{"compound": "Sr₂Ca₄SeTe₅", "space_group": "C2/m, monoclinic", "method": "DFT-HSE06", "energy of formation [eV per atom]": -1.91}
{"compound": "Ti₂Cr₂CN₃", "space_group": "R-3m, rhombohedral", "method": "DFT-r2SCAN", "remark": "doubtful: it includes the strain energy of another functional's geometry", "energy of formation [eV per atom]": -1.10}
{"compound": "Ir₂SbAsTe₂", "space_group": "P2₁, monoclinic", "method": "DFT-HSE06", "remark": "doubtful: two programs disagree under PBEsol", "energy of formation [eV per atom]": -0.62}
{"compound": "Sc6ON4", "space_group": "C2/m", "method": "OFR2", "energy of formation [eV per atom]": -2.19}
{"compound": "BaZnAl₃", "space_group": "I-4m2, tetragonal", "method": "DFT (LDA)", "remark": "doubtful: it includes the strain energy of another functional's geometry", "energy of formation [eV per atom]": -0.23}
{"compound": "VMnAl₂", "space_group": "F-43m, cubic", "method": "DFT-HSE06", "remark": "doubtful: it includes the strain energy of another functional's geometry", "energy of formation [eV per atom]": 0.16}
{"compound": "Co₃Pd₃HfGe₄", "space_group": "Pm, monoclinic", "method": "DFT-HSE06", "energy of formation [eV per atom]": -0.28}
{"compound": "MnCoFe₆Pd₂Ni₂", "space_group": "Pm, monoclinic", "method": "MACE-MPA-0 (machine-learned potential)", "energy of formation [eV per atom]": 0.04}
{"compound": "Y4AlFe3I4", "space_group": "Cm", "method": "rev-vdW-DF2", "energy of formation [eV per atom]": -0.95}
{"compound": "RbLiSnCl₆", "space_group": "P312, trigonal", "method": "DFT-PBEsol", "energy of formation [eV per atom]": -1.47}
{"compound": "YRh₂Zn₄", "space_group": "P4₂/mnm, tetragonal", "method": "SOGGA", "remark": "doubtful: it includes the strain energy of another functional's geometry", "energy of formation [eV per atom]": -0.41}
{"compound": "Sc₃Zn₂Ga", "space_group": "P4/mmm, tetragonal", "method": "SevenNet-l3i5 (machine-learned potential)", "energy of formation [eV per atom]": -0.48}